First-principles data

LaNiIn4 intermetallic (Cmcm, no. 63) by r2SCAN -> mean force-constant self-term for La 84 N/m, mean force-constant self-term for Ni 96 N/m, mean force-constant self-term for In 83 N/m
WTeSe (P-6m2, no. 187) by r2SCAN+rVV10 -> mean force-constant self-term for W 316 N/m, mean force-constant self-term for Te 191 N/m, mean force-constant self-term for Se 187 N/m
half-Heusler BiNiMg by r2SCAN -> mean force-constant self-term for Mg 68 N/m, mean force-constant self-term for Ni 85 N/m, mean force-constant self-term for Bi 115 N/m
orthorhombic VPO4 (Cmcm, no. 63) by r2SCAN+U -> mean force-constant self-term for V 315 N/m, mean force-constant self-term for P 969 N/m, mean force-constant self-term for O 351 N/m
matlockite PbClF by r2SCAN -> mean force-constant self-term for Pb 70 N/m, mean force-constant self-term for Cl 41 N/m, mean force-constant self-term for F 54 N/m
Ba2ScAlTe5 (barium scandium aluminum telluride) (Cmc21, no. 36) by r2SCAN+rVV10 -> mean force-constant self-term for Ba 62 N/m, mean force-constant self-term for Sc 86 N/m, mean force-constant self-term for Al 124 N/m, mean force-constant self-term for Te 82 N/m
Sn3TeSe8 (R-3m, no. 166) by r2SCAN+rVV10 -> mean force-constant self-term for Sn 137 N/m, mean force-constant self-term for Te 134 N/m, mean force-constant self-term for Se 94 N/m
NaAgO (sodium silver oxide) (I4/mmm, no. 139) by r2SCAN -> mean force-constant self-term for Na 63 N/m, mean force-constant self-term for Ag 147 N/m, mean force-constant self-term for O 162 N/m